Simulation summary

According to GFN1-xTB (tight binding), B2NP [P-4m2] has a mh* (harmonic average over directions) of 0.439 m0, a G_VRH of 191.6 GPa, an isotropic Young's modulus in the Voigt–Reuss–Hill (VRH) scheme of 454.6 GPa, a C11 of 524.6 GPa and a C12 of 59.18 GPa. At the DFT (r2SCAN) level, NbSn [P213] shows a λe-ph of 0.405 and an electron mean free path at 300 K of 5.270 nm. At the DFT (r2SCAN) level, Zn5Se3STe [Cm] shows a cell parameter a of 20.95 Å, a b lattice parameter of 4.035 Å, a c-axis length of 5.686 Å, a mass per unit volume of 5.192 g/cm³, a mean nearest-neighbour (NN) spacing of 2.426 Å and an interaxial angle β in the conventional cell of 105.7 degrees. According to DFT (r2SCAN), Ac4N2Se3 [C2/m] (remark: doubtful: this method may have relaxed the cell to another structure than the given one) has an average high-frequency dielectric constant of 5.948. At the vdW-DF level, Mg2Cd4Se5Te [P3m1] shows a volume of 31.1 Å3/atom. According to DFT (r2SCAN), Sr2LaRu3O9 [P-3m1] has a mass per unit volume of 6.848 g/cm³, a mean nearest-neighbour (NN) spacing of 2.129 Å, a cell parameter a of 5.589 Å, a c-axis length of 6.825 Å and an average distance from Ru to its 6 nearest neighbors of 1.975 Å. At the CHGNet 0.3.0 (machine-learned potential) level, Sn2HfO4 [P4_2/mbc] shows a C44 of 16.83 GPa and a νH of 0.293. According to hybrid DFT (HSE06), Ir4CuAl3 [P4/mmm] has a D(E) averaged from about 0.2 eV below to about 0.2 eV above EF of 0.204 states/eV per atom. At the HSEsol level, Ba2CuTeO6 [I4/mmm] shows a maximum local spin moment of 0.782 Bohr magnetons. At the PET-OMat-S (machine-learned potential) level, V7Mo [I4/mmm] shows a G_VRH of 17.21 GPa, an isotropic Young's modulus in the Voigt–Reuss–Hill (VRH) scheme of 50.00 GPa, a C11 of 200.6 GPa, a C12 of 187.6 GPa, a C13 of 139.5 GPa and a C33 of 252.4 GPa. At the DFT (LDA) level, Rb2K3NaF6 [C2] shows an electron band mass of 0.54 m0. At the PBE0 level, zircon-type GdAsO4 (+1.12% [110]/[001] shear strain) shows a magnetization M of 1.17 μB/atom. At the DFT (r2SCAN) level, MoCo2 [Immm] shows a min. optical phonon freq. at Γ (imag. as negative) of 156.2 cm⁻¹. According to hybrid DFT (HSE06), Dy2CuAu [Fm-3m] (+1.5% [110]/[001] shear strain) has a computed band-gap energy of 0.00 eV. At the DFT (LDA) level, HOF [P212121] shows a computed band-gap energy of 3.34 eV. At the r2SCAN-L level, ZnSc2Au [Fm-3m] shows a volume of 19.0 Å3/atom. At the HISS level, MnCo2Al [Fm-3m] shows a D(E) averaged from about 0.2 eV below to about 0.2 eV above EF of 0.232 states/eV per atom, a degree of spin polarisation around EF of 1.42 % and a maximum local spin moment of 4.163 Bohr magnetons. At the DFT (PBEsol) level, Ga2SbSe4 [I4/m] shows a bulk modulus K of 24 GPa. According to DFT (r2SCAN), Sc2PO [R-3m] has a basal-plane ρλ of 14.98 10⁻¹⁶ Ω m² and a ρ0 × λ (∥ c) of 11.42 10⁻¹⁶ Ω m². According to hybrid DFT (HSE06), AcInTe2 [P2_1/m] has a computed direct band gap of 1.841 eV. According to hybrid DFT (HSE06), CdSbO2I [P2_1/m] has a bulk modulus K of 51 GPa. At the PET-MAD-S 1.6 (machine-learned potential) level, BaZnMgTe3 [Cmcm] shows a volume of 31.0 Å3/atom. According to HLE17, BeZn4Se3Te2 [Imm2] (-1% axial strain in the [010] direction) has a computed direct band gap of 2.036 eV. According to PET-OMAD-S (machine-learned potential), SiTeS [I2_12_12_1] has a volume of 27.3 Å3/atom. At the PET-MAD-S 1.6 (machine-learned potential) level, CsRbAuF6 [Cm] ((010) in-plane biaxial strain of +2%) shows a min. optical phonon freq. at Γ (imag. as negative) of 59.00 cm⁻¹. At the DFT (LDA) level, rock-salt AlN (+2.4% [110]/[001] shear strain) shows an E_strain of 4.690 meV per atom and a shearing stress of 7.725 GPa. At the rVV10 level, Hg2As3Br [C2/c] shows a computed band-gap energy of 0.92 eV. At the MACE-MPA-0 (machine-learned potential) level, Zr2Ti2Ru [R-3m] shows a G_VRH of 39.50 GPa, an isotropic Young's modulus in the Voigt–Reuss–Hill (VRH) scheme of 107.6 GPa, a C11 of 166.8 GPa, a C12 of 101.6 GPa, a C13 of 107.3 GPa and a C33 of 208.5 GPa. According to r2SCAN+D3(BJ), PdTa2S4Se2 [C2/m] has an average distance from Ta to its 7 nearest neighbors of 2.535 Å. According to DFT (PBEsol), ordered Cs0.5Rb0.5S [Imm2] has a min. optical phonon freq. at Γ (imag. as negative) of 58.10 cm⁻¹, an average high-frequency dielectric constant of 3.095, an orientation-averaged phonon thermal conductivity at 300 K of 1.012 W m-1 K-1, a direction-averaged lattice contribution to the thermal conductivity at 300 K with every element isotopically pure of 1.010 W m-1 K-1 and a mean long-wavelength refractive index of 1.759. At the hybrid DFT (HSE06) level, CsKBr2 [R-3m] (at 3 GPa) shows a cell parameter a of 4.640 Å, a c-axis length of 23.51 Å, a mass per unit volume of 3.771 g/cm³, a mean nearest-neighbour (NN) spacing of 3.257 Å, a smallest first-neighbour distance of potassium of 3.191 Å and a d_max from K to its first coordination shell of 3.191 Å. At the DFT (PBEsol) level, In4SbPBi2 [I-4] (+1% biaxial strain in the (001) plane) shows a min. optical phonon freq. at Γ (imag. as negative) of 29.20 cm⁻¹.